Calculated properties

r²SCAN+rVV10 run on hydrogenated amorphous silicon, with 10% H (modelled as H12Si108), reaction Si-H + HCl → Si-Cl + H2 of one molecule with one Si-H bond, at one 1.5 Å bond picked as typical, with the attacked Si bonded to H at 1.50, Si at 2.33, Si at 2.35 and Si at 2.48 Å, and the leaving H to 1 Si, with the molecule beside it, before it reacts (remark: a learned potential made the glass) finished: leaving-group distance d(Si–H_lg) at the attacked Si = 1.54 angstrom, r(Si_attacked–Cl_molecule) = 3.12 angstrom, separation between the incoming molecule's Cl and the transferred H = 1.33 angstrom, d(H_leaving–H_transferred) = 1.35 angstrom
DFT-r2SCAN run on amorphous In-Ga-Zn oxide (In:Ga:Zn = 2:1:3), In atom (neighbours O at 2.07, 2.12, 2.12 and 2.19 Å; H at 1.77 Å; nearest metal Zn at 2.86 Å; 1.77 Å from the defect) at interstitial H (charge -1; as H on metal; nearest metals In at 1.8 Å, Zn at 2.4 Å, Zn at 2.5 Å, In at 2.8 Å and Zn at 3.0 Å) (remark: such values missed their lab check, which had only other elements; a learned potential made the glass; usually not the lowest form at this charge) finished: ¹¹⁵In quadrupolar coupling constant C_Q = -369 MHz, η_Q = 0.68
r²SCAN+rVV10 run on adsorbate-free Mo(110), surface Mo atom (bonded to 10 Mo, and to Ta of the adsorbate; level with the adsorbate-free surface's top heavy atom) beside intact adsorbed Ta(NtBu)(NEt2)3, coverage 0.65 per nm² finished: shortest Mo–Mo bond = 2.63 angstrom, longest Mo–Mo bond = 3.23 angstrom, Mo(surface)-Ta(adsorbate) bond distance = 2.72 angstrom
DFT-HSE06 run on SiO2 on Si0.75Ge0.25(110) strained to Si, Si dangling bond (backed by three Si, a centre of the Pb family) with Sb in place of the Si near the interface, 0.8 Å into the Si0.75Ge0.25 from interface 2 (remark: one site in one model; shallow levels aren't counted) finished: sole stable charge state within the Si0.75Ge0.25 band gap = 0.00 e
r²SCAN on HSE06 geometries run on β-Ga2O3, complex formed by a Zn dopant on a Ga site and a Si dopant on a Ga site, charge +1, spin 1/2, on the Ga site with 4 O at a mean 1.84 Å and the Ga site with 4 O at a mean 1.84 Å, about C1 symmetry, nucleus: Ga with 4 O at 1.82 to 1.87 Å, 3.26 Å from the atom with the most spin (remark: the isotropic part lacks core polarization; in a test radical the isotropic part was over 25% off the all-electron value) finished: A_iso(⁶⁹Ga) = -33.3 MHz, anisotropic part (A∥ − a_iso)/2 of the ⁶⁹Ga hyperfine interaction = 0.71 MHz
B2GP-PLYP-D3(BJ)//ωB97X-D3(BJ) run on gaseous Pt(MeCp)Me2(NH2), name: amidodimethyl(methylcyclopentadienyl)platinum (remark: not checked against measurements) finished: first vertical ionization energy = 8.00 eV, AIE = 6.80 eV, adiabatic electron affinity (rearranged anion) = 0.87 eV, vertical detachment energy (VDE) of the structurally rearranged anion = 2.97 eV
DFT-HSE06 run on HfO2/SiO2 on (001) Si0.5Ge0.5 coherently strained to silicon, Hf atom (bonded to 6 O at 1.98 to 2.36 Å; 3.7 Å into the amorphous HfO2 from the SiO2/HfO2 interface nearest the channel's lower face) in a stack (remark: one small model of the interface; the alloy is an ordered stand-in) finished: IAO partial charge on Hf in the ground state = 1.56 e
LDA on r²SCAN+rVV10 geometries run on Mo(110)/wz-Al0.75Y0.25N(0001)/Mo(110) heterostructure under short-circuit conditions, 8 cation planes thick, ordered alloy with zigzag chains of the rarer cation, bcc Mo strained to fit the film, single domain (remark: the same calculation in HSE06 missed its lab check; the electrode is strained by up to 5.1%; an interface reacted) finished: n-type SBH (polarization away from the interface) = 0.62 eV, electron SBH at the interface on the head side of the polarization vector = 1.29 eV, φ_Bp at the interface where P points from the electrode into the film = 2.17 eV, p-type Schottky barrier with polarisation pointing towards the interface = 1.50 eV
r²SCAN on r²SCAN+rVV10 geometries run on adsorbate-free W(110), C atom (bonded to 3 H and C; one of 4 alike) of intact adsorbed SiH3(NiPr2), coverage 0.88 per nm² (remark: partly dissociated, with a bond stretched by over 18%; at best metastable, as a reacted form is lower; the hole is probably overscreened in this small cell) finished: Bader charge of C with the core hole (hole charge included) = -1.10 e, Bader electrons gained by the adsorbate upon core-hole creation (overestimates the charge transfer) = 0.39
RPBE on r²SCAN geometries run on Bi_Ru in a-Ru50Zr50, mean over sites (remark: the same calculation in r2SCAN missed its lab check; a learned potential made the glass; only 2 sites gave a value; sites were chosen for an easy hop of the host's atom) finished: ΔQ relative to Ru self-diffusion (ΔE_m − E_b, vacancy mechanism, E_b > 0 for attraction) = -0.68 eV
PBEsol ΔSCF on HSE06 geometries run on SiO2/Si(110), O atom (bonded to 2 Si at 1.61 to 1.65 Å with an angle of 152°; 3.4 Å from the defect's centre; 0.4 Å into the amorphous SiO2 from the interface) at interstitial O (charge 0; 0.7 Å into the Si from the interface) in a stack (remark: atoms' shifts narrowly missed their lab check; one small model of the interface) finished: O 1s core-level shift relative to the same atom in the defect-free structure = -0.05 eV, ΔE_B^initial(O 1s) vs. the same atom without the defect = -0.06 eV, final-state term of ΔE_B(O 1s) relative to the same atom in the defect-free model = 0.01 eV
r²SCAN ΔSCF on r²SCAN+rVV10 geometries run on bare wurtzite ZnO(10-10), surface Zn atom (bonded to 3 O, and to C of the adsorbate; 0.2 Å above the adsorbate-free surface's top heavy atom) beside the adsorbed product of the step AlMe3 → AlMe2* + Me*, coverage 0.75 per nm² (remark: its lab check passed, but had no case like this; the product may have lower forms) finished: Zn 2p3/2 chemical shift referenced to the substrate's own Zn 2p3/2 line = -0.10 eV, initial-state term of ΔE_B(Zn 2p3/2) relative to the substrate line = 0.11 eV, final-state (screening) contribution to the Zn 2p3/2 binding energy shift from the substrate line = -0.21 eV
DFT-HSE06 run on ferroelectric orthorhombic HfO2, complex formed by a La dopant on a Hf site and a C dopant on an O site, in its lowest form at each charge (remark: not checked against measurements) finished: V_rel (q = +1, E_F = VBM) = 17.1 Å³, relaxation volume of the defect with charge +1, electron chemical potential at the CBM = 18.5 Å³, formation energy shift per percent of tensile biaxial (001) strain, q = +1, at E_F = E_V = -426 meV/%, strain derivative of the defect formation energy under uniaxial tension along [100], charge state +1, Fermi level at the VBM = -268 meV/%
LAK on r²SCAN geometries run on GaAlAs2 in the P-4m2 structure with 12.5% Zn occupancy of the Al sublattice (1.4×10²¹ cm⁻³), ordered alloy, periodic array of neutral dopants, at the undoped r2SCAN lattice, no spin-orbit coupling (remark: not checked against measurements) finished: E_VBM − E_F (pristine host, rigid bands, equal hole concentration) = 0.285 eV, density of states at E_F with the host bands unperturbed and E_F shifted to give the same hole concentration = 7.7e+21 per eV per cm³
LAK on r²SCAN geometries run on amorphous InGaZnO_x (In/Ga/Zn molar ratio 2/3/1), Ga atom (bonded to 4 O; 3.40 Å from the defect) (the lower in coupling of 2 such) at an O vacancy holding one H (charge -1; as H on metal; the missing O was bonded to 2 In, 1 Ga and 1 Zn; nearest metals In at 2.1 Å, Zn at 2.1 Å, Ga at 2.3 Å, In at 2.9 Å and Ga at 3.4 Å) (remark: such values missed their lab check; a learned potential made the glass; it may ionize in a larger cell; metals trap two of the electrons, and in HSE06 such forms are almost never as stable as charge +1) finished: nuclear quadrupole coupling constant C_Q of ⁷¹Ga = -13.1 MHz
rev-vdW-DF2 run on adsorbed C2H5 on Ru(0001) (cyclopentadienyl precoverage 1.9 nm⁻²), 1.59 nm² cell finished: total net Bader charge summed over the adsorbate atoms = -0.32 e, adsorbate-induced work function change = -0.18 eV, highest adsorbate normal-mode frequency (harmonic approximation) = 3020 cm^-1